Within PBEsol + transition-state theory with r2SCAN vibrations, PdSi [Pnma, orthorhombic] (off-stoichiometric, +0.2 at.% Si) (remark: the same calculation in r2SCAN missed its lab check on diffusion in compounds; a lower path may exist) is found to have an activation energy for net-transport (non-tracer) diffusion of whole formula units along the c axis at 300 °C of 2.32 eV, a lg(D∥c/(cm²/s)) for net, non-tracer transport of complete formula units, T = 100 °C of -34.9, a lg(D∥c/(cm²/s)) for net, non-tracer transport of complete formula units, T = 300 °C of -23.4 and a lg(D∥c/(cm²/s)) for net, non-tracer transport of complete formula units, T = 400 °C of -20.4.
Within PBEsol + transition-state theory with r2SCAN vibrations, HfAl [Cmcm] (0.2 at.% excess Hf) (remark: the same calculation in r2SCAN missed its lab check on diffusion in compounds; a lower path may exist) is found to have an activation energy for net-transport (non-tracer) diffusion of whole formula units along the b axis at 300 °C of 4.99 eV, a log10 Db of whole formula units (Db in cm²/s, net transport along b, not tracer) at 100 °C of -66.6, a log10 Db of whole formula units (Db in cm²/s, net transport along b, not tracer) at 300 °C of -43.4 and a log10 Db of whole formula units (Db in cm²/s, net transport along b, not tracer) at 400 °C of -36.9.
Ta2Si [I4/mcm] (0.2 at.% excess Si) was studied in RPBE + transition-state theory with r2SCAN vibrations (remark: the same calculation in r2SCAN missed its lab check on diffusion in compounds; a lower path may exist), where its activation energy for net-transport (non-tracer) diffusion of whole formula units along the c axis at 300 °C equals 4.19 eV, its lg(D∥c/(cm²/s)) for net, non-tracer transport of complete formula units, T = 100 °C equals -60.7, its lg(D∥c/(cm²/s)) for net, non-tracer transport of complete formula units, T = 300 °C equals -40.9 and its lg(D∥c/(cm²/s)) for net, non-tracer transport of complete formula units, T = 400 °C equals -35.4.
CaSi [Cmcm] (0.2 at.% excess Ca) was studied in r2SCAN + transition-state theory with r2SCAN vibrations (remark: this method missed its lab check on diffusion in compounds; uses lower magnetic states in which it wasn't relaxed; a lower path may exist), where its Ea(Df.u., ∥ a, 300 °C) for net transport of whole formula units, non-tracer equals 3.29 eV, its log10[Df.u. (cm² s⁻¹)] for net mass transport, not tracer diffusion, at 100 °C, ∥ a equals -47.6, its log10[Df.u. (cm² s⁻¹)] for net mass transport, not tracer diffusion, at 300 °C, ∥ a equals -31.9, its log10[Df.u. (cm² s⁻¹)] for net mass transport, not tracer diffusion, at 400 °C, ∥ a equals -27.6, its pre-exponential factor of the net-transport (non-tracer) diffusion coefficient of whole formula units along the a axis equals 0.001 cm²/s and its activation volume of the non-tracer, net-transport diffusivity of entire formula units in the [100] direction equals -0.57 atomic volumes.
Al2Lu [Fd-3m] (stoichiometric crystal) was studied in r2SCAN + transition-state theory with r2SCAN vibrations (remark: this method missed its lab check on diffusion in compounds; a lower path may exist), where its Ea(Df.u., 300 °C) for net transport of whole formula units, non-tracer equals 2.83 eV, its log10 of the mass-transport (not tracer) diffusion coefficient of whole formula units in cm²/s at 100 °C equals -39.7, its log10 of the mass-transport (not tracer) diffusion coefficient of whole formula units in cm²/s at 300 °C equals -26.3, its log10 of the mass-transport (not tracer) diffusion coefficient of whole formula units in cm²/s at 400 °C equals -22.6, its D0 for net transport of whole formula units (not tracer) equals 0.04 cm²/s and its formula-unit diffusion activation volume for net mass transport, not tracer diffusion equals 1.42 atomic volumes.
Within PBEsol + transition-state theory with r2SCAN vibrations, ScSi [Cmcm, orthorhombic] (off-stoichiometric, +0.2 at.% Si) (remark: the same calculation in r2SCAN missed its lab check on diffusion in compounds; a lower path may exist) is found to have an Ea(Df.u., ∥ a, 300 °C) for net transport of whole formula units, non-tracer of 3.26 eV, a log10[Df.u. (cm² s⁻¹)] for net mass transport, not tracer diffusion, at 100 °C, ∥ a of -45.7, a log10[Df.u. (cm² s⁻¹)] for net mass transport, not tracer diffusion, at 300 °C, ∥ a of -30.3 and a log10[Df.u. (cm² s⁻¹)] for net mass transport, not tracer diffusion, at 400 °C, ∥ a of -26.1.
TaAl₃ [I4/mmm, tetragonal] (tI8 (D0_22) structure, exact stoichiometry) was studied in RPBE + transition-state theory with r2SCAN vibrations (remark: the same calculation in r2SCAN missed its lab check on diffusion in compounds; a lower path may exist), where its activation energy for net-transport (non-tracer) diffusion of whole formula units along the c axis at 300 °C equals 3.94 eV, its lg(D∥c/(cm²/s)) for net, non-tracer transport of complete formula units, T = 100 °C equals -52.6, its lg(D∥c/(cm²/s)) for net, non-tracer transport of complete formula units, T = 300 °C equals -34.0 and its lg(D∥c/(cm²/s)) for net, non-tracer transport of complete formula units, T = 400 °C equals -28.9.
Within PBEsol + transition-state theory with r2SCAN vibrations, Ni5Al3 [Cmmm] (stoichiometric crystal, with the a axis shorter than b) (remark: the same calculation in r2SCAN missed its lab check on diffusion in compounds; a lower path may exist) is found to have an Ea(Df.u., ∥ a, 300 °C) for net transport of whole formula units, non-tracer of 3.65 eV, a log10[Df.u. (cm² s⁻¹)] for net mass transport, not tracer diffusion, at 100 °C, ∥ a of -49.2, a log10[Df.u. (cm² s⁻¹)] for net mass transport, not tracer diffusion, at 300 °C, ∥ a of -32.0 and a log10[Df.u. (cm² s⁻¹)] for net mass transport, not tracer diffusion, at 400 °C, ∥ a of -27.3.
TiSi2 [Fddd] (0.2 at.% excess Si, with a the shortest axis and c the longest) was studied in PBEsol + transition-state theory with r2SCAN vibrations (remark: the same calculation in r2SCAN missed its lab check on diffusion in compounds; leaves out a mechanism that could be faster; a lower path may exist), where its activation energy for net-transport (non-tracer) diffusion of whole formula units along the c axis at 300 °C equals 4.48 eV, its lg(D∥c/(cm²/s)) for net, non-tracer transport of complete formula units, T = 100 °C equals -62.0, its lg(D∥c/(cm²/s)) for net, non-tracer transport of complete formula units, T = 300 °C equals -40.9 and its lg(D∥c/(cm²/s)) for net, non-tracer transport of complete formula units, T = 400 °C equals -35.1.
Within r2SCAN + transition-state theory with r2SCAN vibrations, PdAl [P213] (stoichiometric crystal) (remark: this method missed its lab check on diffusion in compounds) is found to have an Ea(Df.u., 300 °C) for net transport of whole formula units, non-tracer of 3.64 eV, a log10 of the mass-transport (not tracer) diffusion coefficient of whole formula units in cm²/s at 100 °C of -48.9, a log10 of the mass-transport (not tracer) diffusion coefficient of whole formula units in cm²/s at 300 °C of -31.8, a log10 of the mass-transport (not tracer) diffusion coefficient of whole formula units in cm²/s at 400 °C of -27.0, a D0 for net transport of whole formula units (not tracer) of 2 cm²/s and a formula-unit diffusion activation volume for net mass transport, not tracer diffusion of 1.12 atomic volumes.
ZrSi2 [Cmcm] (0.2 at.% excess Zr) was studied in r2SCAN + transition-state theory with r2SCAN vibrations (remark: this method missed its lab check on diffusion in compounds; a lower path may exist), where its activation energy for net-transport (non-tracer) diffusion of whole formula units along the b axis at 300 °C equals 2.50 eV, its log10 Db of whole formula units (Db in cm²/s, net transport along b, not tracer) at 100 °C equals -41.6, its log10 Db of whole formula units (Db in cm²/s, net transport along b, not tracer) at 300 °C equals -29.8, its log10 Db of whole formula units (Db in cm²/s, net transport along b, not tracer) at 400 °C equals -26.6, its Arrhenius prefactor for net mass transport of formula units along [010], non-tracer diffusivity equals 1e-08 cm²/s and its ΔV* of the net-transport diffusivity of whole formula units (not tracer), along b equals -1.67 atomic volumes.
Ti₅Si₃ [P6₃/mcm, hexagonal] (off-stoichiometric, +0.2 at.% Si) was studied in r2SCAN + transition-state theory with r2SCAN vibrations (remark: this method missed its lab check on diffusion in compounds; a lower path may exist), where its in-plane (basal) diffusion activation energy Q at 300 °C for net transport of entire formula units (not tracer diffusion) equals 4.88 eV, its log10[Df.u. (cm² s⁻¹)] for net mass transport, not tracer diffusion, at 100 °C, ⊥ c equals -66.9, its log10[Df.u. (cm² s⁻¹)] for net mass transport, not tracer diffusion, at 300 °C, ⊥ c equals -43.8, its log10[Df.u. (cm² s⁻¹)] for net mass transport, not tracer diffusion, at 400 °C, ⊥ c equals -37.5, its frequency factor for net diffusion of entire formula units perpendicular to the c axis (not tracer diffusion) equals 0.1 cm²/s and its diffusional activation volume, net transport of stoichiometric formula units rather than tracer, in-plane (basal) equals 1.29 atomic volumes.
Pd2Al3 [P-3m1] (0.2 at.% excess Pd) was studied in RPBE + transition-state theory with r2SCAN vibrations (remark: the same calculation in r2SCAN missed its lab check on diffusion in compounds; a lower path may exist), where its in-plane (basal) diffusion activation energy Q at 300 °C for net transport of entire formula units (not tracer diffusion) equals 1.87 eV, its log10[Df.u. (cm² s⁻¹)] for net mass transport, not tracer diffusion, at 100 °C, ⊥ c equals -27.6, its log10[Df.u. (cm² s⁻¹)] for net mass transport, not tracer diffusion, at 300 °C, ⊥ c equals -18.8 and its log10[Df.u. (cm² s⁻¹)] for net mass transport, not tracer diffusion, at 400 °C, ⊥ c equals -16.3.
Zr2Si [I4/mcm] (0.2 at.% excess Zr) was studied in r2SCAN + transition-state theory with r2SCAN vibrations (remark: this method missed its lab check on diffusion in compounds; a lower path may exist), where its in-plane (basal) diffusion activation energy Q at 300 °C for net transport of entire formula units (not tracer diffusion) equals 5.57 eV, its log10[Df.u. (cm² s⁻¹)] for net mass transport, not tracer diffusion, at 100 °C, ⊥ c equals -75.3, its log10[Df.u. (cm² s⁻¹)] for net mass transport, not tracer diffusion, at 300 °C, ⊥ c equals -49.0, its log10[Df.u. (cm² s⁻¹)] for net mass transport, not tracer diffusion, at 400 °C, ⊥ c equals -41.8, its frequency factor for net diffusion of entire formula units perpendicular to the c axis (not tracer diffusion) equals 0.8 cm²/s and its diffusional activation volume, net transport of stoichiometric formula units rather than tracer, in-plane (basal) equals 0.18 atomic volumes.
Within PBEsol + transition-state theory with r2SCAN vibrations, CoSi₂ [Fm-3m, cubic] (at stoichiometry) (remark: the same calculation in r2SCAN missed its lab check on diffusion in compounds; a lower path may exist) is found to have an Ea(Df.u., 300 °C) for net transport of whole formula units, non-tracer of 3.42 eV.
NiSi [Pnma, orthorhombic] (off-stoichiometric, +0.2 at.% Ni) was studied in RPBE + transition-state theory with r2SCAN vibrations (remark: the same calculation in r2SCAN missed its lab check on diffusion in compounds; a lower path may exist), where its Ea(Df.u., ∥ a, 300 °C) for net transport of whole formula units, non-tracer equals 2.15 eV, its log10[Df.u. (cm² s⁻¹)] for net mass transport, not tracer diffusion, at 100 °C, ∥ a equals -31.0, its log10[Df.u. (cm² s⁻¹)] for net mass transport, not tracer diffusion, at 300 °C, ∥ a equals -21.3 and its log10[Df.u. (cm² s⁻¹)] for net mass transport, not tracer diffusion, at 400 °C, ∥ a equals -18.5.
RhSi [Pnma, orthorhombic] (off-stoichiometric, +0.2 at.% Rh) was studied in PBEsol + transition-state theory with r2SCAN vibrations (remark: the same calculation in r2SCAN missed its lab check on diffusion in compounds; a lower path may exist), where its activation energy for net-transport (non-tracer) diffusion of whole formula units along the b axis at 300 °C equals 1.62 eV, its log10 Db of whole formula units (Db in cm²/s, net transport along b, not tracer) at 100 °C equals -26.3, its log10 Db of whole formula units (Db in cm²/s, net transport along b, not tracer) at 300 °C equals -18.6 and its log10 Db of whole formula units (Db in cm²/s, net transport along b, not tracer) at 400 °C equals -16.5.
Within r2SCAN + transition-state theory with r2SCAN vibrations, Ru₂Si [Pnma, orthorhombic] (at stoichiometry) (remark: this method missed its lab check on diffusion in compounds; a lower path may exist) is found to have an activation energy for net-transport (non-tracer) diffusion of whole formula units along the c axis at 300 °C of 3.76 eV, a lg(D∥c/(cm²/s)) for net, non-tracer transport of complete formula units, T = 100 °C of -50.5, a lg(D∥c/(cm²/s)) for net, non-tracer transport of complete formula units, T = 300 °C of -32.8, a lg(D∥c/(cm²/s)) for net, non-tracer transport of complete formula units, T = 400 °C of -27.8, a pre-exponential factor of the net-transport (non-tracer) diffusion coefficient of whole formula units along the c axis of 2 cm²/s and a ΔV* of the net-transport diffusivity of whole formula units (not tracer), along c of 0.90 atomic volumes.
Ni2Al3 [P-3m1] (0.2 at.% excess Ni) was studied in PBEsol + transition-state theory with r2SCAN vibrations (remark: the same calculation in r2SCAN missed its lab check on diffusion in compounds; leaves out a mechanism that could be faster; a lower path may exist), where its activation energy for net-transport (non-tracer) diffusion of whole formula units along the c axis at 300 °C equals 3.55 eV, its lg(D∥c/(cm²/s)) for net, non-tracer transport of complete formula units, T = 100 °C equals -49.9, its lg(D∥c/(cm²/s)) for net, non-tracer transport of complete formula units, T = 300 °C equals -32.8 and its lg(D∥c/(cm²/s)) for net, non-tracer transport of complete formula units, T = 400 °C equals -28.2.
Within r2SCAN + transition-state theory with r2SCAN vibrations, Pd₂Si [P-62m, hexagonal] (at stoichiometry) (remark: this method missed its lab check on diffusion in compounds; a lower path may exist; may depend on the cell's size; the crystal distorts easily, so it may depend on the cell) is found to have an in-plane (basal) diffusion activation energy Q at 300 °C for net transport of entire formula units (not tracer diffusion) of 3.07 eV and a diffusional activation volume, net transport of stoichiometric formula units rather than tracer, in-plane (basal) of 1.51 atomic volumes.
Mo₃Si [Pm-3n, cubic] (off-stoichiometric, +0.2 at.% Si) was studied in RPBE + transition-state theory with r2SCAN vibrations (remark: the same calculation in r2SCAN missed its lab check on diffusion in compounds; a lower path may exist), where its Ea(Df.u., 300 °C) for net transport of whole formula units, non-tracer equals 2.74 eV, its log10 of the mass-transport (not tracer) diffusion coefficient of whole formula units in cm²/s at 100 °C equals -41.4, its log10 of the mass-transport (not tracer) diffusion coefficient of whole formula units in cm²/s at 300 °C equals -28.4 and its log10 of the mass-transport (not tracer) diffusion coefficient of whole formula units in cm²/s at 400 °C equals -24.9.
AlCu [C2/m, monoclinic] (Al excess of 0.2 at.%, monoclinic cell setting with β = 125°) was studied in RPBE + transition-state theory with r2SCAN vibrations (remark: the same calculation in r2SCAN missed its lab check on diffusion in compounds; leaves out a mechanism that could be faster; a lower path may exist), where its activation energy for net-transport (non-tracer) diffusion of whole formula units along the b axis at 300 °C equals 1.27 eV, its log10 Db of whole formula units (Db in cm²/s, net transport along b, not tracer) at 100 °C equals -19.9, its log10 Db of whole formula units (Db in cm²/s, net transport along b, not tracer) at 300 °C equals -13.9 and its log10 Db of whole formula units (Db in cm²/s, net transport along b, not tracer) at 400 °C equals -12.2.
Within r2SCAN + transition-state theory with r2SCAN vibrations, Mo5Si3 [I4/mcm] (0.2 at.% excess Si) (remark: this method missed its lab check on diffusion in compounds; a lower path may exist) is found to have an in-plane (basal) diffusion activation energy Q at 300 °C for net transport of entire formula units (not tracer diffusion) of 5.17 eV, a log10[Df.u. (cm² s⁻¹)] for net mass transport, not tracer diffusion, at 100 °C, ⊥ c of -70.0, a log10[Df.u. (cm² s⁻¹)] for net mass transport, not tracer diffusion, at 300 °C, ⊥ c of -46.0, a log10[Df.u. (cm² s⁻¹)] for net mass transport, not tracer diffusion, at 400 °C, ⊥ c of -39.3, a frequency factor for net diffusion of entire formula units perpendicular to the c axis (not tracer diffusion) of 0.3 cm²/s and a diffusional activation volume, net transport of stoichiometric formula units rather than tracer, in-plane (basal) of 0.80 atomic volumes.
Within RPBE + transition-state theory with r2SCAN vibrations, TiAl₃ [I4/mmm, tetragonal] (TiAl3-type (D0_22), 0.2 at.% Al-rich) (remark: the same calculation in r2SCAN missed its lab check on diffusion in compounds) is found to have an in-plane (basal) diffusion activation energy Q at 300 °C for net transport of entire formula units (not tracer diffusion) of 2.98 eV, a log10[Df.u. (cm² s⁻¹)] for net mass transport, not tracer diffusion, at 100 °C, ⊥ c of -41.9, a log10[Df.u. (cm² s⁻¹)] for net mass transport, not tracer diffusion, at 300 °C, ⊥ c of -27.8 and a log10[Df.u. (cm² s⁻¹)] for net mass transport, not tracer diffusion, at 400 °C, ⊥ c of -23.9.